DFT results

Q: What does r2SCAN give for tetragonal Y$_{5}$PtGa$_{2}$ [I4/mcm]?
A: The mean Bader basin volume (Y) is 19.1 Å³, the mean Bader basin volume (Pt) is 44.0 Å³ and the mean Bader basin volume (Ga) is 30.8 Å³.

Task: estimate the r2SCAN+rVV10 result for orthorhombic C$_{10}$H$_{6}$O$_{4}$N$_{4}$ [Fmmm].
Answer: mean Bader basin volume (C) 8.1 Å³, mean Bader basin volume (H) 3.2 Å³, mean Bader basin volume (O) 16.6 Å³ and mean Bader basin volume (N) 12.1 Å³

Task: estimate the r2SCAN result for tetragonal Sc$_{4}$Ir$_{3}$Al$_{16}$ [P4/mmm].
Answer: mean Bader basin volume (Sc) 12.0 Å³, mean Bader basin volume (Ir) 39.9 Å³ and mean Bader basin volume (Al) 14.2 Å³

Q: What does r2SCAN+U give for rhombohedral NaMgFe(SO$_{4}$)$_{3}$ [R-3]?
A: The mean Bader basin volume (Na) is 9.3 Å³, the mean Bader basin volume (Mg) is 4.6 Å³, the mean Bader basin volume (Fe) is 7.5 Å³, the mean Bader basin volume (S) is 3.4 Å³ and the mean Bader basin volume (O) is 16.1 Å³.

Task: estimate the r2SCAN result for Rh2CoSn [I4/mmm].
Answer: mean Bader basin volume (Rh) 16.6 Å³, mean Bader basin volume (Co) 11.0 Å³ and mean Bader basin volume (Sn) 14.4 Å³

Task: estimate the r2SCAN result for tetragonal CaAuAl$_{6}$ [P4/mmm].
Answer: mean Bader basin volume (Ca) 14.9 Å³, mean Bader basin volume (Au) 37.8 Å³ and mean Bader basin volume (Al) 17.0 Å³

Task: estimate the r2SCAN+U result for VO2(M2) [C2/m].
Answer: mean Bader basin volume (V) 6.9 Å³ and mean Bader basin volume (O) 11.4 Å³

Q: What does r2SCAN+rVV10 give for triclinic C$_{13}$H$_{16}$N$_{2}$O$_{2}$S [P-1]?
A: The mean Bader basin volume (C) is 9.1 Å³, the mean Bader basin volume (H) is 6.1 Å³, the mean Bader basin volume (O) is 17.4 Å³, the mean Bader basin volume (N) is 13.1 Å³ and the mean Bader basin volume (S) is 30.3 Å³.

Q: What does r2SCAN+U give for orthorhombic copper selenate [C222$_{1}$]?
A: The mean Bader basin volume (Cu) is 11.8 Å³, the mean Bader basin volume (Se) is 7.9 Å³ and the mean Bader basin volume (O) is 15.8 Å³.

Task: estimate the r2SCAN+rVV10 result for monoclinic K$_{3}$SbBr$_{6}$ [P2$_{1}$/c].
Answer: mean Bader basin volume (K) 22.0 Å³, mean Bader basin volume (Sb) 20.2 Å³ and mean Bader basin volume (Br) 43.1 Å³

Task: estimate the r2SCAN result for tetragonal Ca$_{2}$Zn$_{4}$GaAl$_{3}$ [P-4m2].
Answer: mean Bader basin volume (Ca) 14.4 Å³, mean Bader basin volume (Zn) 23.4 Å³, mean Bader basin volume (Ga) 21.3 Å³ and mean Bader basin volume (Al) 15.8 Å³

Q: What does r2SCAN give for trigonal VCrP$_{2}$ [P-3m1]?
A: The mean Bader basin volume (V) is 9.6 Å³, the mean Bader basin volume (Cr) is 9.7 Å³ and the mean Bader basin volume (P) is 18.6 Å³.

Q: What does r2SCAN+U give for monoclinic La$_{4}$CuNiO$_{8}$ [C2/m]?
A: The mean Bader basin volume (La) is 18.1 Å³, the mean Bader basin volume (Cu) is 8.3 Å³, the mean Bader basin volume (Ni) is 7.9 Å³ and the mean Bader basin volume (O) is 12.7 Å³.

Task: estimate the r2SCAN result for monoclinic Ag$_{7}$Te$_{3}$S [Cm].
Answer: mean Bader basin volume (Ag) 21.2 Å³, mean Bader basin volume (Te) 31.8 Å³ and mean Bader basin volume (S) 23.1 Å³

Task: estimate the r2SCAN result for orthorhombic Sr$_{4}$InSi$_{3}$ [Pmm2].
Answer: mean Bader basin volume (Sr) 22.0 Å³, mean Bader basin volume (In) 40.5 Å³ and mean Bader basin volume (Si) 37.0 Å³

Q: What does r2SCAN give for orthorhombic ScCu$_{3}$ [Pmmn]?
A: The mean Bader basin volume (Sc) is 10.2 Å³ and the mean Bader basin volume (Cu) is 15.1 Å³.

Task: estimate the r2SCAN+rVV10 result for monoclinic Y₄IrCl₅ [C2/m].
Answer: mean Bader basin volume (Y) 16.1 Å³, mean Bader basin volume (Ir) 37.1 Å³ and mean Bader basin volume (Cl) 33.0 Å³

Q: What does r2SCAN give for hexagonal TbCd$_{3}$ [P6$_{3}$/mmc]?
A: The mean Bader basin volume (Tb) is 19.0 Å³ and the mean Bader basin volume (Cd) is 24.6 Å³.

Task: estimate the r2SCAN result for monoclinic Yb$_{4}$O$_{4}$Se$_{3}$ [C2/m].
Answer: mean Bader basin volume (Yb) 13.5 Å³, mean Bader basin volume (O) 13.5 Å³ and mean Bader basin volume (Se) 28.8 Å³

Q: What does r2SCAN+rVV10 give for monoclinic AgGeTeS [Cm]?
A: The mean Bader basin volume (Ag) is 21.4 Å³, the mean Bader basin volume (Ge) is 19.1 Å³, the mean Bader basin volume (Te) is 33.7 Å³ and the mean Bader basin volume (S) is 25.4 Å³.

Task: estimate the r2SCAN result for monoclinic Na$_{8}$As$_{2}$S [C2/m].
Answer: mean Bader basin volume (Na) 11.2 Å³, mean Bader basin volume (As) 60.7 Å³ and mean Bader basin volume (S) 49.8 Å³

Q: What does r2SCAN give for rhombohedral Sc$_{3}$TaFe$_{8}$ [R3m]?
A: The mean Bader basin volume (Sc) is 10.8 Å³, the mean Bader basin volume (Ta) is 17.5 Å³ and the mean Bader basin volume (Fe) is 15.1 Å³.

Q: What does r2SCAN give for tetragonal Ca$_{2}$CoZnC [P4/mmm]?
A: The mean Bader basin volume (Ca) is 13.9 Å³, the mean Bader basin volume (Co) is 20.4 Å³, the mean Bader basin volume (Zn) is 30.2 Å³ and the mean Bader basin volume (C) is 15.7 Å³.

Task: estimate the r2SCAN+rVV10 result for monoclinic La$_{4}$Bi$_{3}$N$_{2}$ [C2/m].
Answer: mean Bader basin volume (La) 24.9 Å³, mean Bader basin volume (Bi) 46.6 Å³ and mean Bader basin volume (N) 16.7 Å³